DFT results

## gas-phase insertion reaction of SiF₂ with IrCl(CO)₃ giving Ir(SiClF₂)(CO)₃
ωB97M-V//ωB97X-D3(BJ) results
remark: this method missed its lab check on transition metals' reaction enthalpies
molar reaction enthalpy ΔrH at T = 298 K: -207.3 kJ/mol
Gibbs free energy of reaction at 100 °C and 1 bar: -147.5 kJ/mol
Gibbs free energy of reaction at 200 °C and 1 bar: -130.9 kJ/mol
Gibbs free energy of reaction at 300 °C and 1 bar: -114.4 kJ/mol
Gibbs free energy of reaction at 400 °C and 1 bar: -98.0 kJ/mol